First-principles data

gas-phase electron–RhO3 collision process yielding the RhO2⁺ fragment ion, a neutral O atom and 2 free electrons by B2GP-PLYP-D3(BJ)//ωB97X-D3(BJ) (remark: not checked against measurements) -> thermodynamic threshold (T = 0 K) 13.07 eV
the gas-phase ion-pair formation e⁻ + Co(CO)2(NO)(PH3) → Co(CO)(NO)(PH3)⁻ + CO⁺ + e⁻ by r2SCAN-D4//ωB97X-D3(BJ) (remark: not checked against measurements) -> thermodynamic threshold (T = 0 K) 14.47 eV
gas-phase ion-pair formation e⁻ + InEt → In⁺ + C2H5⁻ + e⁻ by CCSD(T)//ωB97X-D3(BJ) (remark: not checked against measurements) -> thermodynamic threshold (T = 0 K) 7.93 eV
e + Lu(OH) → Lu+ + OH- + e (ion-pair production, gas phase) by B2GP-PLYP-D3(BJ)//ωB97X-D3(BJ) (remark: not checked against measurements) -> thermodynamic threshold (T = 0 K) 9.52 eV
the gas-phase dissociative electron attachment e⁻ + InCl2(dmp) → InCl2⁻ + dmp, dmp: 3-dimethylaminopropyl by ωB97M-V//ωB97X-D3(BJ) (remark: not checked against measurements) -> thermodynamic threshold (T = 0 K) 0.28 eV
gas-phase dissociative ionization e⁻ + Ta(NMe2)3 → Ta(NMe2)2⁺ + NMe2 + 2 e⁻ by r2SCAN-D4//ωB97X-D3(BJ) (remark: not checked against measurements; a ground state's spin is unsure) -> thermodynamic threshold (T = 0 K) 9.11 eV
gas-phase dissociative ionization e⁻ + InMe(OSiH3) → InMe⁺ + SiH3O + 2 e⁻ by B2GP-PLYP-D3(BJ)//ωB97X-D3(BJ) (remark: not checked against measurements) -> thermodynamic threshold (T = 0 K) 10.14 eV
dissociative electron attachment to gas-phase SnCl(OH) yielding Cl⁻ and Sn(OH) by PBE0-D3(BJ)//ωB97X-D3(BJ) (remark: not checked against measurements) -> thermodynamic threshold (T = 0 K) 0.62 eV
the gas-phase dissociative ionization e⁻ + Ta(NtBu)(OH) → Ta(NtBu)⁺ + OH + 2 e⁻ by B2GP-PLYP-D3(BJ)//ωB97X-D3(BJ) (remark: not checked against measurements; a ground state's spin is unsure) -> thermodynamic threshold (T = 0 K) 11.84 eV
gas-phase dissociative ionization e⁻ + Ti(OMe)3(SMe) → Ti(OMe)3 + SMe⁺ + 2 e⁻ by PBE0-D3(BJ)//ωB97X-D3(BJ) (remark: not checked against measurements) -> thermodynamic threshold (T = 0 K) 11.93 eV
gas-phase electron–CrF3 collision process yielding the CrF2⁺ fragment ion, a neutral F atom and 2 free electrons by CCSD(T)//ωB97X-D3(BJ) (remark: not checked against measurements) -> thermodynamic threshold (T = 0 K) 14.52 eV
gas-phase dissociative ionization e⁻ + CoCl2(NCMe) → CoCl(NCMe)⁺ + Cl + 2 e⁻, NCMe: acetonitrile by PBE0-D3(BJ)//ωB97X-D3(BJ) (remark: not checked against measurements) -> thermodynamic threshold (T = 0 K) 10.54 eV
the gas-phase dissociative electron attachment e⁻ + ZnCl(NEtMe) → Zn(NEtMe)⁻ + Cl by ωB97M-V//ωB97X-D3(BJ) (remark: not checked against measurements) -> thermodynamic threshold (T = 0 K) 3.27 eV
gas-phase dissociative ionization e⁻ + TaMeCl4 → TaMeCl3 + Cl⁺ + 2 e⁻ by r2SCAN-D4//ωB97X-D3(BJ) (remark: not checked against measurements) -> thermodynamic threshold (T = 0 K) 17.00 eV
gas-phase electron–SeI2 collision process yielding the SeI⁺ fragment ion, a neutral I atom and 2 free electrons by B2GP-PLYP-D3(BJ)//ωB97X-D3(BJ) (remark: not checked against measurements) -> thermodynamic threshold (T = 0 K) 10.21 eV
gas-phase dissociative ionization e⁻ + AsH2Me → AsHMe + H⁺ + 2 e⁻ by r2SCAN-D4//ωB97X-D3(BJ) (remark: not checked against measurements) -> thermodynamic threshold (T = 0 K) 16.61 eV
gas-phase dissociative electron attachment e⁻ + P(iPr)Cl2 → P(iPr)Cl + Cl⁻ by PBE0-D3(BJ)//ωB97X-D3(BJ) (remark: not checked against measurements) -> thermodynamic threshold (T = 0 K) -0.07 eV
gas-phase dissociative electron attachment e⁻ + MeOH → CH3⁻ + OH, parent molecule: methanol by B2GP-PLYP-D3(BJ)//ωB97X-D3(BJ) (remark: not checked against measurements) -> thermodynamic threshold (T = 0 K) 3.84 eV
the gas-phase dissociative electron attachment e⁻ + AlH2Cl → AlHCl + H⁻ by r2SCAN-D4//ωB97X-D3(BJ) (remark: not checked against measurements) -> thermodynamic threshold (T = 0 K) 2.70 eV
gas-phase dissociative ionization e⁻ + ZrF4(PMe3) → ZrF4 + PMe3⁺ + 2 e⁻ by PBE0-D3(BJ)//ωB97X-D3(BJ) (remark: not checked against measurements) -> thermodynamic threshold (T = 0 K) 8.46 eV
the gas-phase dissociative ionization e⁻ + SOBr2 → SOBr + Br⁺ + 2 e⁻ by ωB97M-V//ωB97X-D3(BJ) (remark: not checked against measurements) -> thermodynamic threshold (T = 0 K) 13.22 eV
gas-phase dissociative electron attachment e⁻ + Mg(NEtMe)(OH) → Mg(NEtMe)⁻ + OH by r2SCAN-D4//ωB97X-D3(BJ) (remark: not checked against measurements) -> thermodynamic threshold (T = 0 K) 3.50 eV
gas-phase electron–NI2 collision process yielding the NI⁺ fragment ion, a neutral I atom and 2 free electrons by B2GP-PLYP-D3(BJ)//ωB97X-D3(BJ) (remark: not checked against measurements) -> thermodynamic threshold (T = 0 K) 11.25 eV
gas-phase dissociative electron attachment e⁻ + CoCl2(NHMe2) → CoCl(NHMe2)⁻ (as loosely held pieces) + Cl by B2GP-PLYP-D3(BJ)//ωB97X-D3(BJ) (remark: not checked against measurements) -> thermodynamic threshold (T = 0 K) 3.93 eV